DFT results

At the r2SCAN, with a core hole level, Cr2CoO4 spinel shows an average O 1s binding energy (core-hole method) of 529.93 eV and a maximum O 1s BE difference between sites of 0.00 eV.

At the r2SCAN, with a core hole level, GaTa3O9 (space group Pmc21) (element: O) shows an average O 1s binding energy (core-hole method) of 528.20 eV and a maximum O 1s BE difference between sites of 1.54 eV.

At the r2SCAN, with a core hole level, NbSnO4 (space group #8) shows an average O 1s binding energy (core-hole method) of 529.48 eV and a maximum O 1s BE difference between sites of 0.89 eV.

According to r2SCAN, with a core hole, Nb2ScO6 (space group #14) has an average O 1s binding energy (core-hole method) of 530.53 eV and a maximum O 1s BE difference between sites of 0.24 eV.

At the r2SCAN, with a core hole level, spinel Rh2MnO4 shows an average O 1s binding energy (core-hole method) of 529.87 eV and a maximum O 1s BE difference between sites of 0.00 eV.